Simulation summary

TiW<sub>2</sub>CN<sub>2</sub> (P-6m2, hexagonal)
functional: DFT (LDA)
electronic density of states near the Fermi level (within about 0.2 eV): 0.254 states/eV per atom